Simulation summary

Formula; Case; Method; Remark; Result
amorphous SiO2 with 4.1 OH per nm²; reaction O-H* + SiHCl3 → O-SiHCl2* + HCl, 1.45 nm² cell, gas at 10 Pa; transition-state theory on rev-vdW-DF2//r2SCAN+rVV10; "this method missed its lab check on sticking probabilities; a lower path may exist; one patch of a glass that a learned potential made; the adsorbed and transition states count from slightly different forms of the surface; the reference surface relaxed to a lower form; the slab has a lower form"; "Arrhenius activation energy referenced to the adsorbed state at 250 °C 0.86 eV; log10 of the rate constant from the adsorbed state in s⁻¹ at 250 °C 2.7"
bare Pt(111); "reaction Ru(acac)2(CO)2 → C12H13O6Ru* + H* (by C-H scission; Ru(acac)2(CO)2 = bis(acetylacetonato)dicarbonylruthenium), 1.67 nm² cell, gas at 10 Pa"; transition-state theory on r2SCAN+rVV10; "this method missed its lab check on sticking probabilities; the adsorbed molecule has a nearly broken bond"; "Arrhenius activation energy referenced to the adsorbed state at 250 °C 0.67 eV; log10 of the pre-exponential factor for the reaction from the adsorbed state in s⁻¹ at 250 °C 12.6; log10 of the rate constant from the adsorbed state in s⁻¹ at 250 °C 6.2"
pristine Mo(110); "reaction Ru(EtCp)(dmpd) → C14H19Ru* + H* (by C-H scission; Ru(EtCp)(dmpd) = (2,4-dimethylpentadienyl)(ethylcyclopentadienyl)ruthenium), 1.12 nm² periodic slab, gas held at 10 Pa"; transition-state theory on r2SCAN+rVV10; "this method missed its lab check on sticking probabilities; a lower path may exist; crowded by its periodic images; the adsorbed molecule has a nearly broken bond"; "Arrhenius activation energy referenced to the adsorbed state at 250 °C 0.63 eV; log10 of the pre-exponential factor for the reaction from the adsorbed state in s⁻¹ at 250 °C 12.8; log10 of the rate constant from the adsorbed state in s⁻¹ at 250 °C 6.8"
amorphous Si3N4, surface groups: 4.3 NH2/nm² + 4.3 NH/nm²; "reaction N-H* + HfCl4 → N-HfCl3* + HCl at a full inhibitor layer of pinacolborane (bound by HBpin + H* → BC6H12O2* + H2; 1.7 per nm²), 1.16 nm² periodic slab, gas held at 10 Pa"; transition-state theory on optB88-vdW//r2SCAN+rVV10; "not checked against measurements; an unconfirmed saddle; its edge-sharing tetrahedra may be unusually reactive; one patch of a glass that a learned potential made; the slab has a lower form; with estimated vibrations"; "Arrhenius activation energy referenced to the adsorbed state at 250 °C 1.20 eV; log10 of the rate constant from the adsorbed state in s⁻¹ at 250 °C 1.6; common logarithm of the rate coefficient for the reverse process (per second) at 250 °C 9.8; base-10 logarithm of the reactive sticking coefficient, 250 °C -1.2"
bare TiN(100) surface; "reaction Mo(cht)(CO)3 → Mo(cht)(CO)2* + CO* (and then CO leaves to the gas; Mo(cht)(CO)3 = tricarbonyl(cycloheptatriene)molybdenum) at a full inhibitor layer of bis(dimethylamino)dimethylsilane (bound by SiMe2(NMe2)2 → SiC4H12N* + C2H6N*; 1.1 per nm²), less one molecule per cell,, 1.78 nm² periodic slab, gas held at 10 Pa"; transition-state theory on rev-vdW-DF2//r2SCAN+rVV10; "not checked against measurements; a spectator ligand has slipped on or left its metal; with estimated vibrations"; "Arrhenius activation energy referenced to the adsorbed state at 250 °C 0.48 eV; log10 of the rate constant from the adsorbed state in s⁻¹ at 250 °C 8.5; common logarithm of the rate coefficient for the reverse process (per second) at 250 °C 5.7; base-10 logarithm of the reactive sticking coefficient, 250 °C 0.0"
amorphous HfO2 with 6.7 OH per nm²; "reaction [C6H6N]* + LaCp3 → C5H5* + [C6H6N]La(C5H5)2 (LaCp3 = tris(cyclopentadienyl)lanthanum) at a full inhibitor layer of aniline (bound by aniline + OH* → C6H6N* + H2O; 4.2 per nm²), 1.19 nm² cell, gas at 10 Pa"; transition-state theory on ωB97M-V//r2SCAN+rVV10; "not checked against measurements; from a constrained structure, not a true saddle; one patch of a glass that a learned potential made; the constraint may raise the top; with estimated vibrations"; "Arrhenius activation energy referenced to the adsorbed state at 250 °C 2.33 eV; log10 of the rate constant from the adsorbed state in s⁻¹ at 250 °C -10.9; common logarithm of the rate coefficient for the reverse process (per second) at 250 °C 4.0; base-10 logarithm of the reactive sticking coefficient, 250 °C -19.2"
bare W(110); "reaction Hf(MeCp)2Me2 → C14H19Hf* + H* (by C-H scission; Hf(MeCp)2Me2 = dimethylbis(methylcyclopentadienyl)hafnium) at a full inhibitor layer of aniline (bound by aniline → C6H6N* + ½ H2; 2.7 per nm²), 1.48 nm² cell, gas at 10 Pa"; transition-state theory on r2SCAN+rVV10; "not checked against measurements; with estimated vibrations"; "Arrhenius activation energy referenced to the adsorbed state at 250 °C 0.94 eV; log10 of the pre-exponential factor for the reaction from the adsorbed state in s⁻¹ at 250 °C 11.3; log10 of the rate constant from the adsorbed state in s⁻¹ at 250 °C 2.2; common logarithm of the rate coefficient for the reverse process (per second) at 250 °C 4.9; base-10 logarithm of the reactive sticking coefficient, 250 °C -8.7"
bare C54-TiSi2(001) slab; "reaction C4H12NSi* + H2O → C4H13NSi + OH* at a full inhibitor layer of bis(dimethylamino)dimethylsilane (bound by SiMe2(NMe2)2 → SiC4H12N* + C2H6N*; 1.3 per nm²), 1.57 nm² periodic slab, gas held at 10 Pa"; transition-state theory on optB88-vdW//r2SCAN+rVV10; "r2SCAN+rVV10 missed its lab check on layers' densities and losses; the slab has a lower form"; "Arrhenius activation energy referenced to the adsorbed state at 250 °C 0.38 eV; log10 of the rate constant from the adsorbed state in s⁻¹ at 250 °C 8.8; common logarithm of the rate coefficient for the reverse process (per second) at 250 °C 2.1; Arrhenius-form activation energy for release of the gaseous product from the surface at 250 °C 1.22 eV; log10 k in s⁻¹ for the product desorption step at 250 °C 7.4; base-10 logarithm of the reactive sticking coefficient, 250 °C -1.1"